Calculated properties

Within HSE06, K substituting for Ga in monoclinic gallium oxide (octahedrally coordinated Ga site, q = -2) is found to have a distance from K to O (the nearest O) of 2.29 Å, a stretching force constant between K and O (the nearest O) of 6.7 eV/Å², a distance from K to O (the 2nd to 3rd nearest O) of 2.36 Å, a stretching force constant between K and O (the 2nd to 3rd nearest O) of 5.1 eV/Å², a distance from K to O (the 4th to 5th nearest O) of 2.44 Å and a stretching force constant between K and O (the 4th to 5th nearest O) of 3.4 eV/Å².